Simulation summary

formula & space group & system & theory & remark & substitution energy [eV] \\
\hline
CsMg$_2$Zn$_2$As$_3$ & Pmmm, #47 & Au replacing Zn, sublattice concentration 1/8 & GGA-PBEsol & - & 0.6 \\
Ru$_7$B$_3$ & P6$_3$mc, #186 & N replacing B, sublattice concentration 1/12 & HSE & doubtful: it includes the strain energy of another functional's geometry & 2.7 \\
ordered In$_{0.5}$Ga$_{0.5}$As & Amm2, #38 & Se replacing As (next to 1 As and 5 In), sublattice concentration 1/24 & HSE & doubtful: the cells may differ in a second way, such as a distortion that only some of them made, so their differences needn't come from the stated change & -0.7 \\
GaAl4BP6 & P1 & Cd substituting for Al (site 2 of 4), 1 in 8 & HSE & doubtful: it includes the strain energy of another functional's geometry & 2.3 \\
La3Pt4Ga4 & C2/m & Au substituting for Pt (6-fold site), 1 in 12 & TM & doubtful: it includes the strain energy of another functional's geometry & 0.9 \\
Ta$_7$VC$_8$ & P$\bar{1}$, #2 & Si replacing C (site 4 of 4), sublattice concentration 1/16 & GGA-PBEsol & - & 2.5 \\
wurtz-stannite Cu$_2$HgSiS$_4$ & - & Ca replacing Cu, sublattice concentration 1/8 & r²SCAN & - & -2.0 \\
Pd2Ge & P31m & In substituting for Ge (site 1 of 2), 1 in 9 & GGA-PBEsol & - & 1.0 \\
CaGa$_4$O$_7$ & C2/c, #15 & Sn replacing Ga (site 1 of 2), sublattice concentration 1/8 & DFT-LDA & - & 2.4 \\
WMo$_3$CrC$_5$ & Amm2, #38 & Co replacing Cr, sublattice concentration 1/5 & HSE & - & 1.6 \\
Mg$_2$CdZnSe$_4$ & I$\bar{4}$2m, #121 & S replacing Se, sublattice concentration 1/16 & GGA-PBEsol & - & -0.3 \\
ordered WGe$_{0.5}$Si$_{1.5}$ & P2$_1$/m, #11 & As replacing Ge, sublattice concentration 1/4 & r²SCAN & - & 0.6 \\
CrFeNi$_{14}$ & P4/mmm, #123 & Au replacing Ni (site 1 of 5), sublattice concentration 1/28 & r²SCAN+rVV10 & - & 0.5 \\
Ge$_7$S$_2$Te$_5$ & Cm, #8 & Bi replacing Te (site 3 of 5), sublattice concentration 1/15 & mBEEF & doubtful: it includes the strain energy of another functional's geometry & 1.1 \\
chalcopyrite ZnGeP$_2$ & I$\bar{4}$2d, #122 & Nb replacing Ge, sublattice concentration 1/8 & PET-OMat-S (machine-learned potential) & - & 0.6 \\
InSb-IV & Cmcm & Sn substituting for Sb (6-fold site), 1 in 12 & GGA-PBEsol & doubtful & 0.2 \\